Simulation summary

## SiH3 adsorbed on α-cristobalite SiO2(101) with 4.9 × 10¹⁴ single silanols per cm², adsorbed as the whole molecule, 0.61 per square nanometre
HSE06-D3//r2SCAN+rVV10 results
remark: the same calculation in r2SCAN+rVV10 missed its lab check
adsorption energy (negative if bound): -0.28 eV